Computed values

Task: estimate the MS0 result for the (100) TiVAs surface in P4/nmm (7.1 Å thin film) (remark: doubtful: it includes the strain energy of another functional's geometry).
Answer: surface energy 2.13 J/m2

Task: estimate the PET-OMat-S (machine-learned potential) result for the (100) surface of IrCu3 in P4/nmm (8.0 Å film).
Answer: surface energy 1.93 J/m2

Task: estimate the MACE-MPA-0 (machine-learned potential) result for the (10-11) surface of Fe3Ge2 in R-3m (4.2 Å film).
Answer: surface energy 1.31 J/m2

Task: estimate the DFT (PBEsol) result for the (010) ordered In$_{0.25}$Ga$_{0.75}$P$_{0.25}$As$_{0.75}$ surface in P1 (6.0 Å thin film).
Answer: surface energy 0.69 J/m2

Task: estimate the DFT (PBEsol) result for the (100) Fr$_2$AsOF$_5$ surface in I4mm (9.5 Å thin film) (remark: doubtful: the cell isn't fully relaxed).
Answer: surface energy 0.13 J/m2

Task: estimate the HSEsol result for the (010) LaYFe$_2$CGe$_2$ surface in Cm (6.0 Å thin film) (remark: doubtful: it includes the strain energy of another functional's geometry).
Answer: surface energy 1.40 J/m2

Task: estimate the DFT-LDA result for the (010) InAlTe$_3$ surface in P2$_1$/c (12.2 Å thin film) (remark: doubtful: it includes the strain energy of another functional's geometry).
Answer: surface energy 0.27 J/m2

Task: estimate the DFT (PBEsol) result for the (10-10) surface of Ta4Nb5 in P-3m1 (8.0 Å film).
Answer: surface energy 2.72 J/m2

Q: What does PET-OMat-S (machine-learned potential) give for the (100) surface of CdHgS2 in P-4m2 (10.4 Å film)?
A: The surface energy is 0.26 J/m2.

Q: What does r2SCAN meta-GGA give for the (100) LaCoNiP$_2$ surface in I-4m2 (5.7 Å thin film)?
A: The surface energy is 1.49 J/m2.

Q: What does DFT-LDA give for the (11-20) surface of InAl3P2Sb2 in P3m1 (8.3 Å film) (remark: doubtful: it includes the strain energy of another functional's geometry)?
A: The surface energy is 0.64 J/m2.

Task: estimate the HSE06 hybrid DFT result for the (101) Mg$_4$GaSn$_5$ surface in P4/mmm (9.9 Å thin film) (remark: doubtful: it includes the strain energy of another functional's geometry).
Answer: surface energy 0.54 J/m2

Q: What does r2SCAN meta-GGA give for the (10-10) CrGe surface in P6/mmm (5.7 Å thin film) (remark: doubtful)?
A: The surface energy is 1.34 J/m2.

Task: estimate the HSE06 hybrid DFT result for the (010) surface of Pb4SnSTe4 in Cm (4.6 Å film) (remark: doubtful: it includes the strain energy of another functional's geometry).
Answer: surface energy 0.14 J/m2

Task: estimate the PET-OMat-S (machine-learned potential) result for the (11-20) MgZn$_2$O$_3$ surface in P-3m1 (7.5 Å thin film).
Answer: surface energy 1.62 J/m2

Q: What does r2SCAN meta-GGA give for the (110) surface of CaZn in Pm-3m (20.4 Å film)?
A: The surface energy is 0.71 J/m2.